Computed values

With r²SCAN molecular dynamics, we obtain for the recoil ejection of Mg from the surface of fluorinated MgO(111), with 13.1 bridging F per nm² (kick along the outward normal to the Mg atom, which has 3 Mg-O and 3 Mg-F bonds to the surface and lies 0.96 Å below the highest atom, 0.91 nm² cell at 0 K, one trajectory after a recoil of 16.58 eV) a change in potential energy ΔU at t = 37.94 fs of 9.74 eV, a change in potential energy ΔU at t = 45.22 fs of 10.72 eV, a change in potential energy ΔU at t = 55.34 fs of 11.59 eV, a change in potential energy ΔU at t = 66.87 fs of 11.80 eV and a change in potential energy ΔU at t = 77.29 fs of 12.09 eV. With r²SCAN molecular dynamics, we obtain for one impact of a neutral 25 eV Ar atom on initially bare W(110) after adding 7.1 Cl per nm² (straight down the normal, aimed 1.48 Å off the Cl atom sitting 1.9 Å above the top and 0.57 Å off the W atom at the top, slab at 0 K, depth measured downward from the host's highest atom, negative above) (remark: one trajectory, not a mean) a change in potential energy ΔU at t = 44 fs of 12.19 eV, a change in potential energy ΔU at t = 70.7 fs of 7.62 eV, a change in potential energy ΔU at t = 95.7 fs of 9.16 eV, a change in potential energy ΔU at t = 119.5 fs of 10.49 eV, a change in potential energy ΔU at t = 143.2 fs of 11.85 eV and a change in potential energy ΔU at t = 186 fs of 9.66 eV. With r²SCAN molecular dynamics, we obtain for the recoil ejection of F from the surface of F-modified hydroxylated m-HfO2(-111) (2.3 terminal + 2.3 bridging OH/nm², 3.1 OH/nm² replaced by F) (T = 0 K, cell area A = 1.31 nm², E_recoil = 8.337 eV, outward and ⊥ surface, F bound to 2 substrate Hf atoms, height −1.11 Å relative to the topmost atom, single trajectory) (remark: the fragment may still share charge with the slab where its flight was stopped) a change in potential energy ΔU at t = 5.99 fs of 1.14 eV, a change in potential energy ΔU at t = 12.68 fs of 2.93 eV, a change in potential energy ΔU at t = 19.1 fs of 4.10 eV, a change in potential energy ΔU at t = 27.88 fs of 5.11 eV, a change in potential energy ΔU at t = 36.88 fs of 5.76 eV and a change in potential energy ΔU at t = 47.38 fs of 6.13 eV. With r²SCAN molecular dynamics, we obtain for one impact of a neutral 50 eV Ar atom on tetragonal α-cristobalite SiO2(101) with single silanols (4.9 per square nanometre) and 2.5 added HCl per square nanometre (incident along the normal, on a line that passes 1.64 Å from O 0.3 Å below the top and 1.97 Å from H at the top, slab at 0 K, depths below the host's highest atom, negative above it) (remark: one trajectory, not a mean) a change in potential energy ΔU at t = 26.1 fs of 4.24 eV, a change in potential energy ΔU at t = 30.5 fs of 5.43 eV, a change in potential energy ΔU at t = 40.1 fs of 22.18 eV, a change in potential energy ΔU at t = 49.9 fs of 18.56 eV, a change in potential energy ΔU at t = 106.9 fs of 28.83 eV and a change in potential energy ΔU at t = 285.9 fs of 18.69 eV. With r²SCAN molecular dynamics, we obtain for the recoil ejection of AlO from the surface of initially adsorbate-free Al(110) slab with O added at an areal density of 1.1 nm⁻² (whole AlO group kicked away from the surface along its normal, ligands shared with neighbours included, 6 Al-Al and 2 O-Al surface bonds, Al 0.43 Å below the topmost atom, 0.90 nm² slab cell at 0 K, single trajectory, 6.105 eV recoil) a change in potential energy ΔU at t = 103.42 fs of 2.89 eV, a change in potential energy ΔU at t = 127.47 fs of 3.15 eV and a change in potential energy ΔU at t = 186.27 fs of 3.72 eV. Calculations on one impact of a neutral 50 eV Ar atom on initially bare Si(100), with buckled dimers (p(2×2)), after adding 13.5 F per nm² (incident at 55° from the normal, on a line that passes 1.98 Å from F 1.0 Å above the top and 0.81 Å from F 0.9 Å above the top, slab at 0 K, depths below the host's highest atom, negative above it) with r²SCAN molecular dynamics (remark: one trajectory, not a mean) yield a change in potential energy ΔU at t = 162.8 fs of 25.51 eV and a change in potential energy ΔU at t = 538.4 fs of 15.15 eV. Calculations on the recoil ejection of TiF from the surface of initially bare TiN(100), then modified (added F: 8.4 per nm²) (kick along the outward normal to the group TiF as a whole, which has 5 Ti-N bonds to the surface and whose Ti lies 1.77 Å below the highest atom, 0.71 nm² cell at 0 K, one trajectory after a recoil of 10.97 eV) with r²SCAN molecular dynamics yield a change in potential energy ΔU at t = 9.38 fs of 0.71 eV, a change in potential energy ΔU at t = 19.57 fs of 2.26 eV, a change in potential energy ΔU at t = 30.59 fs of 4.14 eV, a change in potential energy ΔU at t = 43.28 fs of 5.20 eV, a change in potential energy ΔU at t = 55.18 fs of 5.38 eV and a change in potential energy ΔU at t = 70.03 fs of 6.14 eV. With r²SCAN molecular dynamics, we obtain for one impact of a neutral 25 eV Ar atom on β-Si3N4(0001) slab functionalized with 6.0 NH2 and 6.0 NH per square nanometre, onto which 2.7 HCl per square nanometre were added (θ = 0°, aim point 0.1 Å from the topmost Si atom, impact parameters 1.66 Å to H at 4.3 Å above the top and 1.73 Å to N at 3.3 Å above the top, T = 0 K, depth positive below the host's topmost atom and negative above) (remark: the total energy wasn't well conserved; one trajectory, not a mean) a change in potential energy ΔU at t = 1.2 fs of -0.01 eV, a change in potential energy ΔU at t = 7.1 fs of 0.01 eV, a change in potential energy ΔU at t = 13 fs of 0.25 eV, a change in potential energy ΔU at t = 18.9 fs of 1.10 eV, a change in potential energy ΔU at t = 25 fs of 2.17 eV and a change in potential energy ΔU at t = 31.2 fs of 2.18 eV. Calculations on the recoil ejection of C from the surface of free sheet of graphene (kick along the outward normal to the C atom, which has 3 C-C bonds to the surface and is outermost, 3.91 nm² cell at 0 K, one trajectory after a recoil of 21.82 eV) with r²SCAN molecular dynamics yield a change in potential energy ΔU at t = 2.92 fs of 2.13 eV, a change in potential energy ΔU at t = 6.14 fs of 6.96 eV, a change in potential energy ΔU at t = 9.32 fs of 10.55 eV, a change in potential energy ΔU at t = 14.07 fs of 13.75 eV, a change in potential energy ΔU at t = 20.46 fs of 15.90 eV and a change in potential energy ΔU at t = 27.24 fs of 17.14 eV. With r²SCAN molecular dynamics, we obtain for the recoil ejection of ZrF2 from the surface of fluorinated monoclinic ZrO2(001) with 7.5 bridging F per nm² (ZrF2 (bridging ligands included) given a 13.88 eV kick normal to and out of the surface, 4 Zr-O and 2 F-Zr bonds to the surface, Zr lying 1.14 Å below the top atom, 1.07 nm² lateral cell, 0 K, one MD run) a change in potential energy ΔU at t = 13.13 fs of 2.15 eV, a change in potential energy ΔU at t = 24.28 fs of 3.86 eV, a change in potential energy ΔU at t = 39.28 fs of 5.85 eV, a change in potential energy ΔU at t = 56.26 fs of 7.71 eV, a change in potential energy ΔU at t = 76.46 fs of 9.04 eV and a change in potential energy ΔU at t = 102.79 fs of 8.74 eV. With r²SCAN molecular dynamics, we obtain for the recoil ejection of H from the surface of OH,H-passivated AlN(10-10) (1 OH per outermost Al, 1 H per outermost N) (outermost H atom with 1 H-O bond to the surface, 6.419 eV recoil along the outward surface normal, 0.93 nm² cell, 0 K, single trajectory) a change in potential energy ΔU at t = 1.61 fs of 1.74 eV, a change in potential energy ΔU at t = 3.69 fs of 4.09 eV, a change in potential energy ΔU at t = 7.36 fs of 5.25 eV, a change in potential energy ΔU at t = 15.4 fs of 5.60 eV, a change in potential energy ΔU at t = 23.04 fs of 5.62 eV and a change in potential energy ΔU at t = 32.24 fs of 5.58 eV. Calculations on the recoil ejection of GeF from the surface of fluorinated rutile GeO2(110), with 5.6 terminal F and 5.6 bridging F per nm² (kick along the outward normal to the group GeF as a whole with ligands that it shared with its neighbours, which has 4 Ge-O, 1 Ge-F and 1 F-Ge bonds to the surface and whose Ge lies 1.96 Å below the highest atom, 1.07 nm² cell at 0 K, one trajectory after a recoil of 18.0 eV) with r²SCAN molecular dynamics yield a change in potential energy ΔU at t = 101.33 fs of 12.14 eV. With r²SCAN molecular dynamics, we obtain for one impact of a neutral 50 eV Ar atom on Mo(110), with half a layer of O in threefold hollows (2×1) (incident along the normal, aimed at a point 0.1 Å from the highest atom, which is O, on a line that passes 0.10 Å from O 1.1 Å above the top and 1.65 Å from Mo at the top, slab at 0 K, depths below the host's highest atom, negative above it) (remark: one trajectory, not a mean) a change in potential energy ΔU at t = 633.6 fs of 13.49 eV. Calculations on the recoil ejection of RuO from the surface of initially adsorbate-free Ru(10-10) slab with O added at an areal density of 13.1 nm⁻² (RuO with its shared ligands kicked outward normal to the surface, its Ru bonded to 8 surface Ru and 2 surface O atoms, its O atoms making 2 bonds to surface Ru, Ru 1.59 Å under the uppermost atom, 0.92 nm², 0 K, one run at 10.74 eV recoil) with r²SCAN molecular dynamics yield a change in potential energy ΔU at t = 13.91 fs of 1.67 eV, a change in potential energy ΔU at t = 27.79 fs of 2.80 eV, a change in potential energy ΔU at t = 42.79 fs of 3.81 eV, a change in potential energy ΔU at t = 59.58 fs of 4.35 eV, a change in potential energy ΔU at t = 80.44 fs of 6.09 eV and a change in potential energy ΔU at t = 107.44 fs of 7.87 eV. With r²SCAN molecular dynamics, we obtain for one impact of a neutral 5 eV H atom on WSe2 (monolayer) (0° incidence (along the surface normal), flight line 0.51 Å from Se at the top and 1.48 Å from W 1.7 Å beneath the top, slab temperature 0 K, depth = distance below the highest host atom, negative if above) (remark: one trajectory, not a mean) a change in potential energy ΔU at t = 11.4 fs of -0.04 eV, a change in potential energy ΔU at t = 13.5 fs of -0.12 eV, a change in potential energy ΔU at t = 17.6 fs of 0.02 eV, a change in potential energy ΔU at t = 21.7 fs of -0.06 eV, a change in potential energy ΔU at t = 25.8 fs of -0.01 eV and a change in potential energy ΔU at t = 29.9 fs of 0.04 eV. Calculations on the recoil ejection of Ga(OH) from the surface of GaN(0001) with OH on three in four of the top Ga atoms and H2O on the rest (one run with Ga(OH) recoiling as a unit at an initial 11.01 eV along the outward normal, bound to the surface by 3 Ga–N bonds, its Ga starting 2.34 Å below the uppermost atom, 1.05 nm² supercell at 0 K) with r²SCAN molecular dynamics yield a change in potential energy ΔU at t = 11.8 fs of 1.47 eV, a change in potential energy ΔU at t = 22.3 fs of 3.61 eV, a change in potential energy ΔU at t = 37.3 fs of 6.54 eV, a change in potential energy ΔU at t = 56.8 fs of 7.93 eV, a change in potential energy ΔU at t = 82.3 fs of 8.44 eV and a change in potential energy ΔU at t = 112.3 fs of 8.68 eV. Calculations on the recoil ejection of GeCl from the surface of H-terminated Si0.5Ge0.5(100)-(2×1), one H per dimer atom, with Cl replacing H at 4.9 nm⁻² (kick along the outward normal to the group GeCl as a whole, which has 2 Ge-Si and 1 Ge-Ge bonds to the surface and whose Ge lies 2.10 Å below the highest atom, 1.22 nm² cell at 0 K, one trajectory after a recoil of 7.221 eV) with r²SCAN molecular dynamics yield a change in potential energy ΔU at t = 185.59 fs of 5.67 eV. With r²SCAN molecular dynamics, we obtain for the recoil ejection of MoO2 from the surface of single-layer MoS2 in which S has been replaced by O at a density of 2.9 per square nanometre (MoO2 (bridging ligands included) given a 19.18 eV kick normal to and out of the surface, 4 Mo-S and 4 O-Mo bonds to the surface, Mo lying 1.66 Å below the top atom, 1.40 nm² lateral cell, 0 K, one MD run) a change in potential energy ΔU at t = 9.85 fs of 3.75 eV, a change in potential energy ΔU at t = 23.33 fs of 7.73 eV, a change in potential energy ΔU at t = 38.95 fs of 9.46 eV, a change in potential energy ΔU at t = 54.53 fs of 11.07 eV, a change in potential energy ΔU at t = 75.9 fs of 10.68 eV and a change in potential energy ΔU at t = 96.1 fs of 13.39 eV. With r²SCAN molecular dynamics, we obtain for the recoil ejection of Al(OH) from the surface of hydroxylated α-Al2O3(1-102), with 4.1 terminal OH and 4.1 bridging OH per nm² (one run with Al(OH) recoiling as a unit at an initial 20.88 eV along the outward normal, bound to the surface by 5 Al–O bonds, its Al starting 2.26 Å below the uppermost atom, 1.22 nm² supercell at 0 K) a change in potential energy ΔU at t = 5.63 fs of 1.33 eV, a change in potential energy ΔU at t = 11.48 fs of 3.86 eV, a change in potential energy ΔU at t = 17.89 fs of 6.64 eV, a change in potential energy ΔU at t = 25.24 fs of 9.27 eV, a change in potential energy ΔU at t = 32.32 fs of 11.04 eV and a change in potential energy ΔU at t = 42.82 fs of 12.24 eV. Calculations on the recoil ejection of Sn from the surface of bare rutile SnO2 (110) slab (T = 0 K, cell area A = 1.29 nm², E_recoil = 16.08 eV, outward and ⊥ surface, Sn bound to 5 substrate O atoms, height −1.59 Å relative to the topmost atom, single trajectory) with r²SCAN molecular dynamics yield a change in potential energy ΔU at t = 10.17 fs of 1.36 eV, a change in potential energy ΔU at t = 21.6 fs of 3.18 eV, a change in potential energy ΔU at t = 33.82 fs of 4.39 eV, a change in potential energy ΔU at t = 44.66 fs of 5.17 eV, a change in potential energy ΔU at t = 58.66 fs of 6.77 eV and a change in potential energy ΔU at t = 71.81 fs of 8.52 eV. With r²SCAN molecular dynamics, we obtain for the recoil ejection of Zn(SH) from the surface of zinc-blende ZnS(110), with one H2S for each top Zn, a third of them split into SH and H (one run with Zn(SH) recoiling as a unit at an initial 10.83 eV along the outward normal, bound to the surface by 3 Zn–S bonds, its Zn starting 2.71 Å below the uppermost atom, 1.22 nm² supercell at 0 K) a change in potential energy ΔU at t = 92.92 fs of 5.27 eV, a change in potential energy ΔU at t = 112.72 fs of 5.88 eV, a change in potential energy ΔU at t = 134.72 fs of 6.41 eV, a change in potential energy ΔU at t = 161.12 fs of 6.95 eV, a change in potential energy ΔU at t = 191.92 fs of 7.00 eV and a change in potential energy ΔU at t = 229.32 fs of 7.32 eV. Calculations on one impact of a neutral 15 eV Ar atom on clean amorphous InGaZnO4 surface (normal incidence, aimed 0.1 Å from the highest In atom, on a line passing 1.69 Å from O at the top and 0.10 Å from In 1.2 Å below the top, slab at 0 K, depth measured below the host's highest atom, negative above it) with r²SCAN molecular dynamics (remark: one trajectory, not a mean; a learned potential made the glass) yield a change in potential energy ΔU at t = 1.3 fs of -0.03 eV, a change in potential energy ΔU at t = 8.9 fs of 0.03 eV, a change in potential energy ΔU at t = 16.6 fs of 0.58 eV, a change in potential energy ΔU at t = 24.6 fs of 3.11 eV, a change in potential energy ΔU at t = 34.4 fs of 10.71 eV and a change in potential energy ΔU at t = 38.1 fs of 8.41 eV.